ordered Cd₀.₂Hg₀.₈Te [I-4], neutral cadmium-on-tellurium antisite defect (next to 4 Hg), 30-atom host supercell, chemical potentials taken from the elemental phases by r2SCAN+rVV10+SOC (remark: doubtful: it includes the strain energy of another functional's geometry) => formation energy 2.2 eV
ordered In₀.₈Ga₀.₂Te₀.₆Se₀.₄ [C2/m], neutral gallium-on-selenium antisite defect, 30-atom host supercell, chemical potentials taken from the elemental phases by GGA-PBEsol => formation energy 0.6 eV
Sr₂Pd₄AuGa₃ [P-4m2], neutral strontium monovacancy, 30-atom host supercell, chemical potentials taken from the elemental phases by GGA-PBEsol => formation energy 3.5 eV
BaPb2I6 [R-3m], neutral I-on-Pb antisite, 36-atom cell, from the pure elements by rVV10 => formation energy 2.4 eV